DFT results

wurtzite AlN with Sr on 25% of the cation sites and Sn on 25% of the cation sites, stress-free, one quasi-random Al24Sr12Sn12N48 cell, single domain by r2SCAN+rVV10 (remark: not checked against measurements; the gap is narrow, which makes responses unsure) => piezoelectric constant e33 1.33 C/m², piezoelectric constant e31 -0.26 C/m², piezoelectric constant e15 -0.24 C/m², piezoelectric constant e31,f of a clamped film -0.79 C/m²
InGaZnO4 quenched into the amorphous state at 3 K ps⁻¹, Ga atom (bonded to 4 O; 3.65 Å from the defect) at an O vacancy (charge +2; the missing O was bonded to 2 In and 1 Ga; nearest metals Ga at 2.3 Å, In at 2.5 Å, Zn at 2.6 Å, In at 2.9 Å and Zn at 3.2 Å) by DFT-r2SCAN (remark: not checked against measurements; a learned potential made the glass; includes a lasting rearrangement of the glass; without the cell's charged background, about 0.2 eV higher per unit of positive charge; with the core hole its sign may differ) => initial-state Ga 1s binding-energy shift (relative to its element's mean in the defect-free film) 0.29 eV, initial-state Ga 1s binding-energy shift (relative to the same atom without the defect) 0.14 eV
an extra C atom in amorphous Ta50Si20N30, mean over cells, without zero-point energy by PBEsol on rescaled r2SCAN geometries (remark: not checked against measurements; a cell of the glass isn't fully settled; the settled glass's own saddles weren't calculated, which makes the barrier unsure; a most stable site has a host atom moved to another place, and a lower one may have been missed; for H in metallic glasses such barriers are mostly above the measured ones; a learned potential made the glass) => activation energy of diffusion 2.60 eV
hydroxylated m-HfO2(-111) with 2.3 terminal and 2.3 bridging OH groups per nm², band of the Hf-O stretch of OH bonded to two Hf (the lower in wavenumber of 2 such; one mode per cell) at the reacting site after the step O-HfCl3* + H2O → O-HfCl2(OH)* + HCl (earlier: HfCl4 binds at O-H and loses Cl as HCl), 1.3 nm² per periodic cell by rev-vdW-DF2 (remark: the product may have lower forms) => mean length of the stretching bonds 2.161 Å
TiSi [Pnma], Br bound to the Ti vacancy, Br adjacent to 4 Si and 4 Ti, with off-site displacement of host Si by DFT-r2SCAN => shortest Br-Si distance 2.42 Å, shortest Br-Ti distance 2.58 Å, distance of Br from the nearest ideal Si site (a vacated one) 1.20 Å, distance of Br from the nearest vacated Ti site 1.4 Å
amorphous In-Ga oxide (In:Ga = 3:1), In atom (bonded to 5 O at 2.04 to 2.31 Å), defect-free, quenched sample 7 by HSE06 on r2SCAN geometries (remark: such values missed their lab check, which had only other elements; a learned potential made the glass; the sign means little, as η is near 1) => quadrupole coupling C_Q of ¹¹⁵In -163 MHz
a Ga vacancy with added H near the interface of SiO2 on the polar faces of GaN, 3.3 Å into the GaN from interface 1, the Ga face, (0001), of GaN against SiO2 by HISS (remark: one site in one model; the defect moves or rebonds away from this site; an unsure charge correction; not checked against measurements) => binding energy (positive if bound) relative to a free H atom (charge +4 before and after) 4.40 eV, binding energy (positive if bound) relative to a free H atom (Fermi level at the VBM of GaN) 4.40 eV
gas-phase reaction Hf(N(CH3)2)3Cp + SiH(NH2)3 → HfH(N(CH3)2)3 + Si(NH2)3(cyclo[CHCHCHCHCH]), second reactant: a molecular model of a hydride on nitride; surface modeled: silicon nitride by PW6B95-D3(BJ)//ωB97X-D3(BJ) (remark: not checked against measurements) => reaction enthalpy at 298 K 160.0 kJ/mol
Pt2Si [I4/mmm], isolated [100] wire in vacuum, 0.77 nm in diameter,, periodic Pt8Si4 cell of 12 atoms, current parallel to the wire, at 300 K by PBEsol + non-self-consistent spin-orbit coupling on rescaled r2SCAN geometries (remark: not checked against measurements; very sensitive to the Fermi level) => ballistic conductance (Fermi level shifted by -0.2 eV) 2.51 G₀, ballistic conductance (Fermi level shifted by -0.1 eV) 2.53 G₀, ballistic conductance (Fermi level shifted by +0.1 eV) 1.14 G₀, ballistic conductance (Fermi level shifted by +0.2 eV) 1.14 G₀
low-cristobalite SiO2(101) (single-silanol coverage: 4.9 nm⁻²), band of the O-H stretch of hydrogen-bonded OH bonded to Ge (one mode per cell) at the reacting site after the step Ge-O-H* + HfCl4 → Ge-O-HfCl3* + HCl (earlier: GeCl4 binds at O-H and loses Cl as HCl, then H2O replaces the grafted group's Cl with OH, releasing HCl (three times)), 1.6 nm² per periodic cell by rev-vdW-DF2 (remark: such values missed their lab check in r2SCAN+rVV10; the product may have lower forms) => harmonic wavenumber 3117 cm-1
B-O bond cleavage in BF2-OSi(OH)3 (a borosilicate glass cluster model) by F⁻ in aqueous solution, 1 M etchant, 3 more waters treated explicitly, associative channel by LC-ωPBE-D3(BJ)/SMD//B3LYP-D4 (remark: this method missed its lab check; the vibrations don't confirm a saddle) => Gibbs energy of the second transition state relative to the separated reactants (B-F forms, B-O breaks and H transfer, 25 °C) 24.2 kJ/mol
amorphous Ga-Zn-O with Ga:Zn = 5:1, O atom (neighbours Ga at 1.84 Å (which has 4 O), Ga at 2.01 Å (4 O), Zn at 2.05 Å (5 O), Ga at 2.23 Å (5 O); 2.58 Å from the defect) at an O vacancy (charge +2; the missing O was bonded to 3 Ga; nearest metals Ga at 2.1 Å, Ga at 2.6 Å, Ga at 2.7 Å, Ga at 2.9 Å and Ga at 3.8 Å), smeared by 1 eV, energy axis anchored to the peak position measured for ZnO by r2SCAN with half a core hole (remark: not checked against measurements; a learned potential made the glass; includes a lasting rearrangement of the glass) => peak cross-section of the O K-edge absorption (1st of 3 peaks) 1.06 Mb, peak cross-section of the O K-edge absorption (2nd of 3 peaks) 1.00 Mb, peak cross-section of the O K-edge absorption (3rd of 3 peaks) 0.94 Mb